Q: What does rev-vdW-DF2 give for L12 Pt₃Sn [Pm3̄m] (under biaxial strain of -2% in the (001) plane)?
A: The D(E) averaged from about 0.2 eV below to about 0.2 eV above EF is 0.303 states/eV per atom, the average band velocity magnitude at EF is 3.172 10⁵ m/s, the strain-induced change in total energy is 10.03 meV per atom and the average in-plane stress (tensile positive) is -5.126 GPa.

Task: estimate the TM result for Ga1 Ir3 V2 [P4/mmm].
Answer: D(E) averaged from about 0.2 eV below to about 0.2 eV above EF 0.797 states/eV per atom